Cs4H4SeS3 (Cm, monoclinic) by HSE (remark: doubtful: it includes the strain energy of another functional's geometry) → alloy formation enthalpy from the P21/m parent compounds CsHS and CsHSe 1.522 meV per atom
Cs2H2SeS (Pm, monoclinic) by PET-OMat-S+D3(BJ) (machine-learned potential) → alloy formation enthalpy from the P21/m parent compounds CsHS and CsHSe 3.280 meV per atom